DFT results

According to PBEsol ΔSCF on r2SCAN+rVV10 geometries, a surface Y atom (bonded to 5 O, and to O of the adsorbate; 1.4 Å below the adsorbate-free surface's top heavy atom; one of 3 alike) beside reacted HCOOH (split into CHO2 (on Y) and H (on O)) on fluorinated bixbyite Y2O3(111), with 3.1 bridging F per nm² (coverage 0.52 per nm²) (remark: its lab check passed, but had no case like this; its calibration, in a metal, may not carry over; other products may be lower; less sure for a transition metal in a compound) has an Y 3d5/2 binding energy (referenced to the vacuum level of the adsorbate-free surface, calibrated to one measured line) of 161.37 eV.